Simulation summary

## (1 0 0) rocksalt scandium monoselenide surface
r2SCAN meta-GGA results
surface energy per unit area: 0.44 J m-2

## CsNb8O14 (C2/m), (001) surface
the study of adsorption in HSE06+D4 (starting from r2SCAN's structures) results
ΔE_ads(CO) at the HSE06-D4 level: -0.97 eV

## LaSbTe (P4/nmm)
r2SCAN+rVV10 results
surface energy for the energetically favored orientation and termination: 0.48 J m-2
work function of the most stable termination of the lowest-energy surface: 5.53 eV

## InGa2AlAs4 (I-42m), interstitial H
the study of a defect (r2SCAN+rVV10, against HSE06's band edges) results
defect formation energy at mid-gap under the most favorable growth conditions: 1.98 eV